## L21 CrFe₂Al
SCAN results
magnetic moment per atom: 0.25 μB per atom
measured: saturation moment per atom 0.417 μB (L21, 4.2 K)

## Zr2VWSe8, sheet
DFT (LDA) results
remark: not the ground state; doubtful
magnetic moment per atom: 0.13 μB per atom